According to DFT-r2SCAN, the Frank partial bounding an extrinsic stacking fault in Ge (space group Fd3̄m, No. 227) (Burgers vector 1/3⟨111⟩, line along ⟨110⟩, fault plane (111), core structure: 5/7 ring, with every atom fourfold, dipole array with cores 20 Å apart) (remark: not checked against measurements) has a minimum relative change in atomic Voronoi volume at the dislocation core, relative to bulk of -11.7 % and a most positive relative deviation of a core atom's Voronoi cell volume from its bulk value of 11.3 %.
At the DFT-r2SCAN level, the Frank partial of vacancy type in BP (space group F-43m) (Burgers vector 1/3⟨111⟩, line along ⟨110⟩, fault plane (111), core structure: 5/7 ring, with every atom fourfold, dipole array with cores 13 Å apart) (remark: not checked against measurements) shows a lowest Voronoi volume change per atom with respect to the bulk, P core of -12.1 % and a max[(V_Voronoi − V_bulk)/V_bulk] over atoms at the P core of 16.6 %.